DFT results

an antiparallel bilayer of SnSe2 in AbC CbA stacking, under a vertical pressure of 8 GPa, sites lettered from the bottom, anions in capitals by optB86b-vdW (remark: not checked against measurements; sensitive to the choice of valence shells) => total energy (enthalpy) minus that of the AbC AcB stacking 657.98 meV per unit cell, van der Waals gap (distance between facing atomic planes) 3.162 Å
an antiparallel bilayer of PtS2 in AbC CbA stacking, under a vertical pressure of 2 GPa, sites lettered from the bottom, anions in capitals by rev-vdW-DF2 (remark: not checked against measurements; sensitive to the choice of valence shells) => total energy (enthalpy) minus that of the AbC AcB stacking 219.34 meV per unit cell, van der Waals gap (distance between facing atomic planes) 3.378 Å
antiparallel PtSe₂ homobilayer with an interlayer registry midway between AbC AcB and AbC BaC, under a normal load of 1 GPa, stacking sequence read from the bottom, uppercase = anion by optB86b-vdW (remark: not checked against measurements; sensitive to the choice of valence shells) => total energy (enthalpy) minus that of the AbC AcB stacking 40.78 meV per unit cell, van der Waals gap (distance between facing atomic planes) 2.822 Å
antiparallel HfSe₂ homobilayer with an interlayer registry midway between AbC AcB and AbC BaC, under a normal load of 1 GPa, stacking sequence read from the bottom, uppercase = anion by r2SCAN+rVV10 (remark: not checked against measurements) => total energy (enthalpy) minus that of the AbC AcB stacking 19.22 meV per unit cell, van der Waals gap (distance between facing atomic planes) 3.137 Å